Calculated properties

Calculations on trigonal InGa2Al3Sb6 [P3m1, trigonal] (at 1 gigapascals) with DFT (r2SCAN) yield a lowest zone-centre optic mode frequency (negative when imaginary) of 29.07 cm⁻¹.